First-principles data

We ran r2SCAN on orthorhombic CuZrSnS4 (Imma) and found that its nearest neighbours (Cu–S) is 2.32 Å, its nearest neighbours (Zr–S) is 2.56 Å and its nearest neighbours (Sn–S) is 2.66 Å.
When monoclinic BaAg2In2 (C2/c) is calculated with r2SCAN, the absorption of a small sphere in water (400 to 700 nm) is 24 μm²/μm³ and the absorption of a small sphere in water (700 to 1350 nm) is 5.8 μm²/μm³.
We ran r2SCAN+rVV10 shifted to the HSE06 gap on triclinic CuC5NH5Cl3 (P-1) and found that its computed onset above band gap is 0.00 eV, its onset of direct absorption at 10 per μm is 2.71 eV, its direct absorption at 589 nm is 0.00 per μm and its efficiency of an ideal solar cell 0.5 μm thick by direct absorption is 6.7 %.
When tetragonal CaRuRhSi2 (I-4m2) is calculated with r2SCAN, the plasma frequency is 4.05 eV, the rms Fermi velocity is 4.72 ×10⁵ m/s, the resistivity times mean free path is 15.0 ×10⁻¹⁶ Ω m², the lowest plasma frequency is 3.70 eV, the highest plasma frequency is 4.67 eV and the resistivity times mean free path along best axis is 11.1 ×10⁻¹⁶ Ω m².